sphalerite zinc selenide, (In_Zn–Vac_Zn) defect complex, charge -1, atom: Se with 2 Zn at 2.42 Å and 1 In at 2.53 Å, 2.2 Å from the defect / PBEsol ΔSCF on r²SCAN geometries (remark: such values missed their lab check, which had only other elements) / core-level Se 3d binding-energy shift (relative to the perfect crystal): -0.54 eV